Within r2SCAN, a (101̄0)-oriented surface of rhombohedral Cu₃InO₆ (R3̄, No. 148) is found to have an E_surf of 0.47 J/m².
Within r2SCAN+rVV10, a (101̄7)-oriented surface of rhombohedral Al₂Te₆Zn₃ (R3, No. 146) is found to have an E_surf of 0.54 J/m².
Within r2SCAN, a (010)-oriented surface of triclinic O₅Se₂Sr (P1̄, No. 2) is found to have an E_surf of 0.28 J/m².
Within r2SCAN, a (112̄0)-oriented surface of rhombohedral Au₆Pd (R3̄m, No. 166) is found to have an E_surf of 1.03 J/m².
Within r2SCAN, the (121) surface of Zr2Ta3Ge4 (Pnma) is found to have an E_surf of 1.83 J/m².
A (211)-oriented surface of spinel CdO₄Rh₂ was studied in r2SCAN, where its E_surf equals 1.84 J/m².
Within r2SCAN, a (101)-oriented surface of orthorhombic HfIrV (Imma, No. 74) is found to have an E_surf of 2.86 J/m².
A (010)-oriented surface of orthorhombic CaCd₃O₄ (Cmmm, No. 65) was studied in r2SCAN, where its E_surf equals 0.78 J/m².